We ran DFT (r2SCAN) on Ti2CuBe3 (space group No. 166) and found that its maximum atomic magnetic moment μ_max is 0.86 μB, its spontaneous magnetization is 0.39 T, its absolute DOS spin polarization at EF is 7 % and its magnetic energy difference ΔE = E_other − EFM (lowest-energy other order) is 70 meV per magnetic atom. Experiment gives TiBe1.5Cu0.5 (alloy, Fd-3m) a saturation moment per atom of 0.08 μB (from spontaneous magnetization).